When a Zn atom (bonded to 4 O; 2.82 Å from the defect) at interstitial H (charge +1; as a hydroxyl; nearest metals In at 2.6 Å, In at 2.6 Å, In at 2.6 Å, In at 2.7 Å and Zn at 2.8 Å) in amorphous In-Zn-O with In:Zn = 2:1 is calculated with DFT (r2SCAN) (remark: such values missed their lab check; a learned potential made the glass; includes a lasting rearrangement of the glass), the ⁶⁷Zn quadrupole coupling constant (C_Q) is -11.6 MHz and the η (EFG) is 0.34.

We ran LAK on r²SCAN geometries on an O atom (bonded to 1 In and 3 Zn; 2.81 Å from the defect) at an O vacancy holding two H (charge +2; as one H on metal and a hydroxyl; the missing O was bonded to 3 In and 1 Zn; nearest metals In at 2.0 Å, Zn at 2.3 Å, In at 2.4 Å, In at 2.8 Å and Zn at 2.8 Å) in amorphous In-Ga-Zn-O (In:Ga:Zn = 2:1:3) (remark: such values missed their lab check; a learned potential made the glass; the sign means little, as η is near 1) and found that its nuclear quadrupole coupling constant C_Q of ¹⁷O is 2.84 MHz.

We ran DFT (LDA) on wurtzite ZnO alloyed with Be at 25% of the cation sites (biaxially strained (+1%) (0001) film, single Zn₃₆Be₁₂O₄₈ SQS, coherent polarization reversal through the layered hexagonal phase) (remark: the same calculation in r2SCAN+rVV10 missed its lab check; real films switch at far lower fields) and found that its intrinsic Ec from the steepest slope of the path (forward) is 29.9 MV/cm and its intrinsic coercive field from the maximum slope of the switching path, backward is 31.3 MV/cm.

When a P–Mg defect pair (P_Si–Mg_Si) in alpha-quartz SiO₂ (ground-state configuration in each charge state) is calculated with hybrid DFT (HSE06) (remark: not checked against measurements), the relaxation volume at charge -1, Fermi level at the top of the valence band is 9.8 Å^3, the ΔV_rel (q = -1, EF = EC) is -7.0 Å^3, the dE_f/dε_∥ ((001) biaxial strain, tension positive, charge state -1, EF = E_VBM) is -50 meV/%, the minimum ∂E_form/∂ε over orientations, uniaxial tension along [100] with lateral relaxation, charge state -1, Fermi level at Ev is -54 meV/% and the maximum strain derivative of the defect formation energy over orientations, uniaxial tension along [100], charge state -1, Fermi level at the VBM is 25 meV/%.

When the reaction Ti(N(CH3)2)2Cl2* → Ti(N(CH3)2)Cl2* + N(CH3)2* on Si-terminated C54-TiSi2(111) precovered with 8.8 Cl per nm² (1.36 nm² surface supercell) is calculated with harmonic transition-state theory on RPBE//rev-vdW-DF2 (remark: the surface itself rearranges; counts from the reactant's rearranged layer; the top may be too high, as its layer is in a higher form than the reactant's; the search may have missed a lower arrangement of the layer; may include a further rebuilding of the surface; DFT didn't follow the whole path; may be too fast, as any rise to the separated fragments isn't counted), the common logarithm of the reaction probability per surface collision from the gas phase at 300 °C, layer blocking not included is -71.0.

We ran RPBE on r²SCAN geometries on Mgᵢ diffusion in IrSi (Pnma) (cell setting with b < a < c) (remark: not checked against measurements) and found that its diffusion barrier along [010] is 1.24 eV, its activation energy for migration within the (100) plane is 1.70 eV, its migration energy for three-dimensional diffusion is 2.02 eV, its formation energy of the highest transition state for Mg migration, referenced to bulk Mg is 2.74 eV, its energy of the true interstitial relative to the lowest-energy configuration, in which it occupies a host site is 0.88 eV and its migration barrier for purely interstitial diffusion, without occupying a host lattice site is 0.82 eV.

We ran r²SCAN+rVV10//rev-vdW-DF2 on N₂ on O-precovered Ir(111) (9.7 O/nm²) (1.03 nm² surface supercell) (remark: the same calculation in rev-vdW-DF2 missed its lab check on clean surfaces; the search may have missed a lower arrangement of the layer) and found that its E_ads (negative if bound) is -0.17 eV.

When gaseous TaF5(CO) (name: carbonylpentafluorotantalum) is calculated with G0W0@ωB97X-D3(BJ)//ωB97X-D3(BJ) (remark: not checked against measurements), the vertical ionization energy from occupied level 1 (counted from the HOMO, degenerate levels as one) is 14.6 eV, the vertical ionization energy from occupied level 2 (counted from the HOMO, degenerate levels as one) is 15.0 eV, the vertical ionization energy from occupied level 3 (counted from the HOMO, degenerate levels as one) is 15.3 eV, the vertical ionization energy from occupied level 4 (counted from the HOMO, degenerate levels as one) is 15.9 eV, the vertical ionization energy from occupied level 5 (counted from the HOMO, degenerate levels as one) is 16.8 eV and the vertical ionization energy from occupied level 6 (counted from the HOMO, degenerate levels as one) is 17.3 eV.

When those unreacted Si-H bonds that were held in place (7 per cell) around the step Si-H* + BCl3 → Si-BCl2* + HCl on H-passivated Si(100)-2×1 surface made up of H–Si–Si–H dimers (1.2 nm² supercell) is calculated with finite-field PBEsol (remark: not checked against measurements; each bond is taken as a local mode), the total IR intensity of their stretching modes before the reaction step (electric field normal to the surface) is 95 km/mol.

When a polar o-phase (Pca21) ZrO₂ (010) film with 6 layers of metal ions and vacuum on both sides (polar c axis, -3% in-plane biaxial strain, unpassivated) is calculated with r²SCAN+rVV10 (remark: not checked against measurements; it may have no barrier to the lower form; only metastable), the σ_surf along the 4.93 Å cell vector (tension-positive convention) is 4.06 N/m, the in-plane surface stress normal to the 4.93 Å lattice vector (positive = tensile) is 5.98 N/m and the magnitude of the surface shear stress along the 4.93 Å cell edge is 0.76 N/m.

When a Ga atom (bonded to 4 O; 3.54 Å from the defect) at interstitial H (charge -1; as a hydroxyl; nearest metals Zn at 2.4 Å, Ga at 2.4 Å, Ga at 2.4 Å, Zn at 2.5 Å and Ga at 2.6 Å) in amorphous Ga-Zn oxide (Ga:Zn = 2:1) is calculated with DFT (r2SCAN) (remark: not checked against measurements; a learned potential made the glass; metals trap two of the electrons; includes a lasting rearrangement of the glass; without the cell's charged background, about 0.2 eV higher per unit of positive charge; with the core hole its sign may differ), the initial-state Ga 1s core-level shift (CLS) from the mean Ga binding energy in the defect-free film is 0.26 eV and the change in the atom's initial-state Ga 1s binding energy on introducing the defect is 0.18 eV.

We ran DFT (r2SCAN) on Cl diffusion along the coincidence interface of Ru(0001) with Si-terminated 3C-SiC(111) (4:3 lattice match, 30° rotation, strains of 1.4% and 1.4% in SiC) (remark: this method missed its lab check; an idealized interface) and found that its energy penalty for substitutional occupancy by Cl relative to its most stable state there is 0.00 eV, its energy of the Cl–vacancy complex on Ru sites above the most stable Cl configuration there is 0.34 eV and its E(Cl interstitial or interstitialcy) − E(most stable Cl state there) is 2.19 eV.

When the reaction MoO2(acac)2* + O* → MoO2(acac)* + CH3C(O)2CHC(CH3)O* on Mo(111) (acac: acetylacetonate) is calculated with harmonic transition-state theory on RPBE//rev-vdW-DF2 (remark: the saddle is only one stage's, and another may be higher; the barrier may be too low, as DFT didn't follow the whole path; DFT didn't follow the whole path), the log10(kf/s⁻¹) at 200 °C, per site at unit coverages is 0.1, the log10(kf/s⁻¹) at 300 °C, per site at unit coverages is 2.3 and the log10(kf/s⁻¹) at 400 °C, per site at unit coverages is 3.8.

We ran DFT (r2SCAN) on an interstitial Ir atom in amorphous hydrogenated silicon carbonitride, a-SiCN:H, containing 39 at.% H (q = +1, mean over supercells) (remark: not checked against measurements; the glass is a bond-switching model; a lower path may be missing) and found that its barrier to diffuse 10 Å from its lowest-energy site is 3.56 eV.

We ran DFT (r2SCAN) on N on O's site next to a vacancy of Al in alpha-Al2O3 (R-3c) (charge -1, C1 symmetry, atom: the defect's N, with 1 O and 2 Al as neighbours) and found that its ωE (stiffest axis, all other atoms clamped) is 716 cm-1, its Einstein-oscillator wavenumber ν̃_E for one atom vibrating along its second-stiffest axis in an otherwise rigid lattice is 636 cm-1 and its Einstein-oscillator wavenumber ν̃_E for one atom vibrating along its axis of smallest force constant in an otherwise rigid lattice is 441 cm-1.

We ran DFT (r2SCAN) on a Zn atom (bonded to 5 O; to 4 O without the defect; 2.68 Å from the defect) at interstitial H (charge -1; as a hydroxyl; nearest metals In at 2.7 Å, Zn at 2.7 Å, Zn at 2.7 Å, Ga at 2.9 Å and Zn at 3.0 Å) in amorphous In-Ga-Zn-O (In:Ga:Zn = 2:1:2) (remark: not checked against measurements; a learned potential made the glass; metals trap two of the electrons, and in HSE06 such forms are almost never as stable as charge +1; includes a lasting rearrangement of the glass; without the cell's charged background, about 0.2 eV higher per unit of positive charge; with the core hole its sign may differ) and found that its initial-state Zn 1s core-level shift (CLS) from the mean Zn binding energy in the defect-free film is -0.21 eV and its change in the atom's initial-state Zn 1s binding energy on introducing the defect is -0.23 eV.

We ran r²SCAN-D4/SMD//B3LYP-D4 on HF₂⁻ attack on a Si(GeH₃)(OH)₂-GeH₃ cluster representing SiGe with Si–Ge bond rupture in aqueous medium (plus 2 explicit H2O, etchant conc. 1 M, proceeding associatively) (remark: this method missed its lab check; the change with temperature is unreliable; ωB97M-V's barriers for Ge and SiGe are far above those from measured etch rates) and found that its common logarithm of the transition-state theory (TST) rate per bond per second in 1 molar etchant at 80 °C is 4.7.

When a surface N atom (bonded to 4 Al; 0.1 Å below the adsorbate-free surface's top heavy atom) beside the adsorbed product of the step TiCl4 → TiCl3* + Cl* on bare AlN(10-10) (coverage 1.08 per nm²) is calculated with r²SCAN ΔSCF on r²SCAN+rVV10 geometries (remark: its lab check passed, but had no case like this; the product may have lower forms), the N 1s core-level binding energy (CLBE, from the surface's pre-adsorption vacuum level, aligned to one measured peak) is 401.02 eV, the N 1s chemical shift referenced to the substrate's own N 1s line is -0.09 eV, the N 1s initial-state shift vs. the substrate line is -0.18 eV and the ΔBE_final(N 1s) vs. substrate peak is 0.09 eV.

We ran DFT (r2SCAN) on a Ga atom (bonded to 5 O; 3.78 Å from the defect) at an O vacancy (charge 0; the missing O was bonded to 2 Ga and 1 Zn; nearest metals Ga at 1.6 Å, Ga at 1.7 Å, Zn at 2.6 Å, Ga at 3.0 Å and Ga at 3.3 Å) in amorphous Ga-Zn oxide (Ga:Zn = 5:1) (remark: not checked against measurements; a learned potential made the glass; with the core hole its sign may differ) and found that its initial-state Ga 1s core-level shift (CLS) from the mean Ga binding energy in the defect-free film is 0.05 eV and its change in the atom's initial-state Ga 1s binding energy on introducing the defect is -0.12 eV.

We ran DFT (r2SCAN) on an O atom (bonded to 1 Ga and 3 Zn; 2.66 Å from the defect) at interstitial H (charge +1; as a hydroxyl; nearest metals Ga at 2.3 Å, Zn at 2.4 Å, Zn at 2.5 Å, Zn at 2.5 Å and Ga at 2.9 Å) in amorphous InGaZnO₄ with a low mass density of 5.53 g cm⁻³ (remark: not checked against measurements; a learned potential made the glass; without the cell's charged background, about 0.2 eV higher per unit of positive charge; with the core hole its sign may differ) and found that its initial-state O 1s core-level shift (CLS) from the mean O binding energy in the defect-free film is -0.67 eV and its change in the atom's initial-state O 1s binding energy on introducing the defect is 0.05 eV.

When SiGe etching by aqueous OH⁻ plus N(CH₃)₄⁺ (cluster Si(OH)₃-GeH₃, Si-Ge bond broken) (extra explicit H2O: 3, etchant: 1 mol/L, preassociated, mechanism: associative) is calculated with ωB97M-V/C-PCM//B3LYP-D4 (remark: this method missed its lab check), the Gibbs energy change ΔG for forming the prereaction complex from the separated reactants at 25 °C is -37.6 kJ mol⁻¹, the Gibbs energy of activation Δ‡G for TS1 measured from the isolated reactants (formation of the Si-O bond, 25 °C) is 25.6 kJ mol⁻¹, the free-energy difference at 25 °C (first intermediate, an adduct, minus separated reactants) is -11.1 kJ mol⁻¹, the G(TS2) − G(separated reactants) for the Si–Ge bond-breaking step at 25 °C is -7.9 kJ mol⁻¹, the second-intermediate free energy referenced to the free reactants (bond broken, entering group bonded to the centre, 25 °C) is -69.0 kJ mol⁻¹ and the ΔG(TS3, H transfer) vs. separated reactants at 25 °C is -49.4 kJ mol⁻¹.

When an N atom (bonded to 3 Si at 1.73 to 1.75 Å; 4.4 Å from the defect's centre; 1.0 Å into the 4H-SiC from the interface) at interstitial H (charge -1; 2.4 Å into the amorphous SiO2 from the interface) in a stack of nitrided 4H-SiC(112̄0)/SiO₂ stack is calculated with HSE06 ΔSCF (remark: atoms' shifts narrowly missed their lab check; one small model of the interface), the N 1s chemical shift relative to the same atom in the absence of the defect is -0.51 eV.

We ran hybrid DFT (HSE06) on a missing Si atom close to the Al₂O₃/Si(001) heterointerface (4.6 Å into the Si from interface 2, the lower (001) face of Si against Al2O3, at a site bonded to 4 Si) (remark: one site in one model; one charge is only metastable; this method missed its lab check; includes rebonding) and found that its E − Ev of Si for the vertical +2 → +1 transition is 0.02 eV, its Franck-Condon relaxation energy in charge state +1 after the vertical transition from +2 is 0.31 eV and its mass-weighted displacement ΔQ between charge states +2 and +1 is 4.6 amu^½ Å.

We ran PBEsol on r²SCAN geometries on the oxygen recoil atom in HfO₂ (baddeleyite-type monoclinic cell, a < b < c, β = 99°, recoil atom bonded to 3 Hf, 192-atom supercell at 0 K, PKA direction [0.28 -0.91 -1], 45° off the direction to a bonded neighbour, impact parameter 0.3 Å to the O atom 2.5 Å ahead, single trajectory, PKA energy 39.1 eV) (remark: not checked against measurements) and found that its stored defect energy after relaxation is 4.86 eV.